Compound, Functional, Remark, 298 K dissociation enthalpy [kJ/mol]
the gas-phase reaction [Lu(NEt2)3]2 → 2 Lu(NEt2)3, ωB97M(2)//PBE0-D3(BJ), not checked against measurements, 248.7